Simulation summary

Formula; Symmetry; Case; Functional; Largest atomic shift in the host crystal [Å]
rhombohedral PtCu₆; No. 166; neutral Pt vacancy (V_Pt), 28-atom cell; DFT (r2SCAN); 0.209
orthorhombic YNiGe; No. 62; neutral B interstitial (Bᵢ), 24-atom cell; DFT (r2SCAN); 0.289
ZrCu2Sn; P63/mmc; neutral H interstitial, 32-atom cell; DFT (r2SCAN); 0.099
rhombohedral Ca₃Ir₂Ga; No. 167; neutral Ir vacancy (V_Ir), 24-atom cell; DFT (r2SCAN); 0.167
tetragonal RbLiCl₂; No. 129; neutral Li self-interstitial (Liᵢ), 32-atom cell; DFT (r2SCAN); 0.403
monoclinic Ag₇Cu₂; No. 12; neutral Ag self-interstitial (Agᵢ), 36-atom cell; DFT (r2SCAN); 2.769
vacancy-ordered double perovskite Cs₂TeI₆; -; neutral H interstitial (Hᵢ), 36-atom cell; DFT (r2SCAN); 0.354
Hf2FeSi2; C2/m; neutral He interstitial, 30-atom cell; DFT (r2SCAN); 0.131
tetragonal Ag₂HgBr₄; No. 121; neutral Ar interstitial (Arᵢ), 35-atom cell; DFT (r2SCAN); 1.594
rock-salt PbSe; Fm-3m; neutral Ar interstitial, 32-atom cell; DFT (r2SCAN); 0.368
Mg2NiIn8; P4/mmm; neutral B interstitial, 33-atom cell; DFT (r2SCAN); 0.310
orthorhombic SrCaMgPSb; No. 36; neutral Sr vacancy (V_Sr), 30-atom cell; DFT (r2SCAN); 0.316